DFT results

When CuSr₂Zn (R3m) is calculated with DFT-PBEsol, the formation energy is -0.13 eV/atom.
We ran LDA (VWN) on Li₄Ta₃W₃ (Amm2) and found that its electronic DOS in a window of about ±0.4 eV centered on the Fermi energy is 0.830 states/eV per atom.
We ran DFT-PBEsol on Au₄Rh₃Ru (C222) and found that its formation energy is 0.25 eV/atom.
We ran MACE-MPA-0 (machine-learned potential) on Cr₄NbTi (F4̄3m) (remark: without LO-TO splitting) and found that its highest Γ-point phonon frequency is 313 cm^-1.
When AlAsGa₄P₄ (Imm2) is calculated with DFT-r2SCAN (remark: doubtful), the electron band mass is 0.33 m_0.
When Sc2AsPSe8 (P1) (on the lattice of Au2AsPSe8) is calculated with rVV10, the average nearest-neighbor distance is 2.403 Å and the ⟨dNN⟩ (Sc site, 4-fold coordination) is 2.722 Å.
We ran DFT-r2SCAN on Cl₆PbRb₂ (P3̄m1) and found that its electron band mass is 0.58 m_0.
When GeSb₄SiZn₂ (I4̄) is calculated with DFT-HSE06, the calculated energy gap is 0.74 eV.